* Hg2SeTe (R3m, no. 160): DFT-LDA volume 31 Å³ per atom
* Y2RuAl (P4/mmm, no. 123): vdW-DF-cx volume 21 Å³ per atom
* SnSi3 (P3m1, no. 156): r2SCAN meta-GGA volume 23 Å³ per atom
* Li2RaSiS4 (I-42m, no. 121): DFT (PBEsol) volume 22 Å³ per atom